Computed values

TaSbO5 (Amm2) was studied in PBEsol, where its density equals 6.612 g/cm³ and its mean distance to the nearest neighbour equals 1.927 Å.

Within PBEsol, KScNb2O6 (I-42m) is found to have a density of 5.083 g/cm³, a mean distance to the nearest neighbour of 2.098 Å, a lattice constant a of 5.479 Å, a lattice constant c of 7.963 Å and a mean distance from the Nb site to its 6 nearest neighbours of 2.024 Å.

Ga2AlAs3 (R3) was studied in PBE, where its density equals 4.570 g/cm³, its mean distance to the nearest neighbour equals 2.483 Å, its lattice constant a equals 7.015 Å, its lattice constant c equals 20.01 Å and its mean distance from the As site to its 4 nearest neighbours equals 2.487 Å.

Within PBE+D3(BJ), ordered TiCl1.5Br1.5 (Pm) is found to have a density of 3.533 g/cm³, a mean distance to the nearest neighbour of 2.458 Å, a lattice constant a of 6.457 Å, a lattice constant b of 5.790 Å, a lattice constant c of 11.11 Å and a β of the conventional cell of 91.50 °.

Within PBEsol, AlSb (I-4m2) is found to have a density of 5.430 g/cm³, a mean distance to the nearest neighbour of 2.821 Å, a lattice constant a of 5.427 Å, a lattice constant c of 3.089 Å and a shortest distance from Al to another atom of 2.821 Å. Measurements on AlSb (F-43m) find a density of 4.26 g/cm³ (300 K).

2H-SiC was studied in LDA, where its density equals 3.257 g/cm³, its mean distance to the nearest neighbour equals 1.876 Å, its lattice constant a equals 3.064 Å, its lattice constant c equals 5.029 Å and its shortest distance from Si to another atom equals 1.876 Å. As measured, it has a density of 3.2 g/cm³ (2H wurtzite, single crystal, X-ray density, X-ray diffraction) and a = 3.08, c = 5.05 Å (2H (wurtzite)).

InWO3 (Pm-3m) (started as R3c) was studied in PBEsol, where its density equals 9.263 g/cm³, its mean distance to the nearest neighbour equals 2.145 Å, its lattice constant a equals 3.961 Å and its shortest distance from W to another atom equals 1.980 Å.

Within PBEsol, ordered In0.5Ga0.5Bi (P-4m2) is found to have a density of 7.200 g/cm³, a mean distance to the nearest neighbour of 2.796 Å, a lattice constant a of 4.607 Å, a lattice constant c of 6.546 Å and a mean distance from the Bi site to its 4 nearest neighbours of 2.827 Å.

Al2HfZrSi2 (P-3m1) was studied in PBE, where its density equals 6.237 g/cm³, its mean distance to the nearest neighbour equals 2.694 Å, its lattice constant a equals 4.479 Å, its lattice constant c equals 5.822 Å and its mean distance from the Al site to its 3 nearest neighbours equals 2.586 Å.

TiTaO4 (P-4m2) was studied in r²SCAN, where its density equals 7.902 g/cm³, its mean distance to the nearest neighbour equals 1.971 Å, its lattice constant a equals 3.464 Å, its lattice constant c equals 5.128 Å and its mean distance from the Ti site to its 4 nearest neighbours equals 1.991 Å.

SnS (R3m) was studied in rev-vdW-DF2, where its density equals 5.093 g/cm³, its mean distance to the nearest neighbour equals 2.898 Å, its lattice constant a equals 4.112 Å and its mean distance from the Sn site to its 3 nearest neighbours equals 2.898 Å. Experiment gives SnS (orthorhombic, Pnma) a density of 5.22 g/cm³ (298 K).

Within PBE, NiCoAl (F-43m) is found to have a density of 5.808 g/cm³, a mean distance to the nearest neighbour of 2.377 Å, a lattice constant a of 5.489 Å and a mean distance from the Co site to its 8 nearest neighbours of 2.377 Å.